DFT results

compound	space group	system	theory	remark	static dielectric constant	measured
hafnium(IV) carbide	#186	(0001) in-plane biaxial strain of -1.5%	PBE	doubtful	20.1	-
Ga2Al3As5	#5	-	PBEsol	-	13.0	-
cadmium dibromide	#186	-	PBE+D3(BJ)	-	8.2	CdBr2 (R-3m): static permittivity = 8.6 (293 K, at 500 kHz)
lanthanum yttrium sulfide	#156	uniaxially strained by +2.4% along [0001]	PBE	doubtful	21.6	-
YSc2InN4	#166	uniaxially strained by -2.4% along [0001]	PBEsol	-	47.9	-
Na2HCl	#166	(0001) in-plane biaxial strain of -1.6%	PBEsol	-	8.3	-
Mo2Se3Te	#156	uniaxially strained by -0.75% along [0001]	PBE+D3(BJ)	doubtful	16.6	-
B1 calcium monosulfide	-	-	PBE	-	12.1	static permittivity = 9.3